PBEsol on HSE06 geometries run on wurtzite gallium nitride (P6_3mc, #186), Mn on the Ga site paired with a Be interstitial, charge +1, spin 5/2, about Cs symmetry, nucleus: Mn with 4 N at 1.97 to 2.18 Å and 1 Be at 2.28 Å, part of the defect and with the most spin (remark: transition-metal guests' couplings missed their lab check; the orbital term is left out, and may be large) finished: isotropic hyperfine constant a of ⁵⁵Mn = -26.8 MHz, axial hyperfine constant b(⁵⁵Mn) (A∥ = A_iso + 2b) = -0.72 MHz